Simulation summary

According to r2SCAN, Ru_{Zr} in tetragonal Al3Zr (space group #139) (ZrAl3 prototype, tI16) (remark: not checked against measurements) has a formation energy relative to that of Ru's most stable site (extreme Al-rich limit, where a native defect costs no energy) of 0.00 eV, a formation energy relative to that of Ru's most stable site (extreme Zr-rich limit, where a native defect costs no energy) of 2.02 eV and a formation energy relative to that of Ru's most stable site (chemical potentials midway between their two extremes) of 0.15 eV. At the PBEsol level, Ru on Al's site in Ni2Al3 (space group P-3m1) (the 1a Al site) (remark: not checked against measurements; it's magnetic in only some functionals) shows a formation energy relative to that of Ru's most stable site (extreme Ni-rich limit, where a native defect costs no energy) of 3.32 eV, a formation energy relative to that of Ru's most stable site (extreme Al-rich limit, where a native defect costs no energy) of 4.08 eV and a formation energy relative to that of Ru's most stable site (chemical potentials midway between their two extremes) of 3.62 eV.